Simulation summary

1. cubic Ca3BaO (space group #221): DFT (PBEsol) density of states within about 0.2 eV of the Fermi level 0.670 states/eV per atom, elastic constant C11 24.44 GPa, elastic constant C12 27.54 GPa, elastic constant C44 22.46 GPa
2. monoclinic Co3NiCu4 (space group #5), biaxially strained by +0.5% in the (100) plane: DFT (PBEsol) density of states within about 0.2 eV of the Fermi level 1.048 states/eV per atom, spin polarisation near the Fermi level -68.36 %, largest spin moment on one atom 1.584 μB, energy relative to the unstrained cell 0.628 meV/atom, mean in-plane stress, positive in tension 1.954 GPa
3. monoclinic Mo2Ru3Co (space group #8), uniaxial [010] strain of +2.4%, laterally clamped: DFT (PBE) density of states within about 0.2 eV of the Fermi level 1.087 states/eV per atom, energy relative to the unstrained cell 9.859 meV/atom, uniaxial stress, positive in tension 9.382 GPa
4. rhombohedral Co2PdNi4 (space group #166), biaxially strained by -1.2% in the (0001) plane: DFT (PBE) density of states within about 0.2 eV of the Fermi level 1.332 states/eV per atom, spin polarisation near the Fermi level -74.28 %, largest spin moment on one atom 1.781 μB, energy relative to the unstrained cell 4.398 meV/atom, mean in-plane stress, positive in tension -5.254 GPa
5. Nb2WMo (space group Cmm2), +0.8% uniaxial strain along [100]: DFT (PBE) density of states within about 0.2 eV of the Fermi level 0.655 states/eV per atom, mean Fermi velocity 6.066 10⁵ m/s, energy relative to the unstrained cell 0.721 meV/atom, uniaxial stress, positive in tension 2.236 GPa
6. cubic ZrIr4Hg (space group #216): DFT-LDA density of states within about 0.2 eV of the Fermi level 0.886 states/eV per atom
7. rhombohedral BiRuO3 (space group #161), biaxially strained by +3% in the (0001) plane: DFT (PBEsol) density of states within about 0.2 eV of the Fermi level 0.652 states/eV per atom, energy relative to the unstrained cell 23.67 meV/atom, mean in-plane stress, positive in tension 10.62 GPa
8. tetragonal Cr2P (space group #141): DFT (PBE) (remark: doubtful: the average over energy may be far from the value at the Fermi level itself, and can even change the other way) density of states within about 0.2 eV of the Fermi level 1.316 states/eV per atom
9. CuSe (space group P42/mmc): PBE+U density of states within about 0.2 eV of the Fermi level 0.359 states/eV per atom, mean Fermi velocity 7.857 10⁵ m/s
10. ScNbN2I2 (space group P-6m2), -1.5% uniaxial strain along [0001]: DFT (PBE) density of states within about 0.2 eV of the Fermi level 0.580 states/eV per atom
11. cubic Mo3Ni (space group #221), in the unit cell of Fe3Ni: DFT (PBEsol) (remark: doubtful) density of states within about 0.2 eV of the Fermi level 0.534 states/eV per atom, Poisson's ratio (Hill average) 0.364, longitudinal speed of sound in a polycrystal 8.870 km/s, transverse speed of sound in a polycrystal 4.105 km/s, elastic Debye temperature 627.9 K
12. trigonal NbMoN2 (space group #164), at 5 gigapascals: DFT-LDA density of states within about 0.2 eV of the Fermi level 0.396 states/eV per atom, mean Fermi velocity 6.070 10⁵ m/s
13. monoclinic TiNi3Si3Ge (space group #6), in the unit cell of TiPt3Si3Ge: vdW-DF-cx density of states within about 0.2 eV of the Fermi level 0.716 states/eV per atom
14. NbMoCN (space group P3m1), +1.5% uniaxial strain along [0001], other dimensions held: DFT (PBEsol) density of states within about 0.2 eV of the Fermi level 0.372 states/eV per atom, mean Fermi velocity 3.301 10⁵ m/s, energy relative to the unstrained cell 4.314 meV/atom, uniaxial stress, positive in tension 9.509 GPa
15. cubic Ti4C3N (space group #221), in the unit cell of Zr4C3N: r2SCAN meta-GGA density of states within about 0.2 eV of the Fermi level 0.281 states/eV per atom
16. CuBr2, free-standing 2D crystal: DFT (PBE) density of states within about 0.2 eV of the Fermi level 1.761 states/eV per atom, largest spin moment on one atom 0.000 μB